DFT results

## orthorhombic Ba2Pd4As2BiSb (Cmcm)
MS-PBEl results
remark: doubtful: it includes the strain energy of another functional's geometry
enthalpy of mixing ΔH_mix from the I4/mmm end members BaPd2AsSb and BaPd2AsBi: 2.131 meV per atom